Within LDA, Cd4Zn4S7Se (P3m1, No. 156) is found to have a volume per atom of 21.6 Å³/atom.

Zr3TiPd2 (Amm2) was studied in PET-OMat-S (machine-learned potential), where its transverse wave speed cT in a polycrystalline solid equals 2.237 km s⁻¹ and its elastic-constant Debye temperature TD equals 279.7 K.

TaMo2N3 (R32, No. 155) was studied in PBEsol, where its volume per atom equals 10.2 Å³/atom.

Within r2SCAN+D3(BJ)+SOC, HfTiSe4 (P2/m, No. 10) (P = 2 GPa) is found to have a calculated energy band gap of 0.00 eV.